| compound | symmetry | system | functional | remark | surface energy [J/m2] |
|---|---|---|---|---|---|
| Tl4SiS4 | Cc | (10-1) surface | DFT (r2SCAN) | - | 0.12 |
| Cs2GeH3(0001) | P3m1 | - | DFT (r2SCAN) | - | 0.11 |
| Mo4N3H(10-10) | P63/mmc | - | DFT (PBEsol) | - | 1.95 |
| NiY2GeO6(112) | P21/c | - | r2SCAN+U | - | 1.42 |
| B4C | Cm | (201) surface | DFT (r2SCAN) | may be polar | 3.62 |
| Al5CoTe3O18(010) | Cmm2 | no spin | DFT (r2SCAN) | - | 1.59 |
| InScTeSe(0001) | R3m | - | DFT (r2SCAN) | may be polar | 0.39 |
| ScBa3SbTeS3(10-10) | P-3 | - | r2SCAN+rVV10 | - | 0.54 |
| WAl6O12(112) | P1 | - | DFT (r2SCAN) | may be polar | 2.03 |
| OsReTa2HfB2(017) | Amm2 | - | DFT (r2SCAN) | - | 3.29 |
| ZnPd2(001) | I4/mmm | - | DFT (LDA) | - | 2.03 |
| Bi2O2(TeO3) | Aem2 | (100) surface | r2SCAN+rVV10 | - | 0.31 |
| AlPtNb6(201) | Pm-3 | - | DFT (r2SCAN) | - | 2.34 |
| NbTi7N8(10-11) | P63/mmc | - | DFT (r2SCAN) | - | 2.67 |
| AlGaTlI3(110) | P21/m | - | r2SCAN+rVV10 | - | 0.26 |
| HgCu3Li8Ge4(321) | P-43m | - | r2SCAN+rVV10 | - | 1.13 |
| Nb13Ge3 | Fm-3 | (321) surface | DFT (r2SCAN) | - | 2.39 |
| WMoSeS3 | P3m1 | (11-20) surface | r2SCAN+rVV10 | - | 2.08 |
| CoThSb(210) | F-43m | no spin | DFT (r2SCAN) | may be polar | 1.26 |
| WSb6O12(14-50) | R-3 | - | DFT (r2SCAN) | - | 0.11 |
| ordered CdGeAs0.5P1.5(210) | C2 | - | DFT (r2SCAN) | - | 0.71 |
| VKCl6(31-5) | C2/c | - | r2SCAN+rVV10 | - | 0.20 |
| Nb4Ti4Pb3Ba4O24(211) | P-43m | - | DFT (r2SCAN) | - | 1.11 |
| Ti3O | R-3c | (11-23) surface | DFT (r2SCAN) | - | 2.07 |